First-principles data

| Formula | Space group | Case | Theory | Remark | Isotropic ¹¹⁵In hyperfine coupling a [MHz] | Axial ¹¹⁵In hyperfine coupling b (A∥ = a + 2b) [MHz] |
|---|---|---|---|---|---|---|
| bixbyite In2O3 | No. 206 | H–N defect pair (H_i–N_O), charge +1, spin 1/2, about C1 symmetry, nucleus: In with 5 O at 2.14 to 2.32 Å and 1 N at 2.15 Å, 2.15 Å from the atom with the most spin | DFT-HSE06 | this charge is never the stable one; the isotropic part lacks core polarization | -199 | -3.01 |